Q: What does r²SCAN+rVV10 give for a substrate-free ZrO₂ film 6 cation layers thick, cut parallel to the (001) plane of the monoclinic P21/c crystal (surface loading of 2 HF for every 27 Å² of each face) (remark: not checked against measurements)?
A: The σ_surf along the 5.13 Å cell vector (tension-positive convention) is 0.25 N/m, the surface stress f_⊥ (perpendicular to the 5.13 Å cell edge, positive for tension) is -1.51 N/m and the absolute off-diagonal component of the surface stress tensor, with one axis along the 5.13 Å cell edge is 1.01 N/m.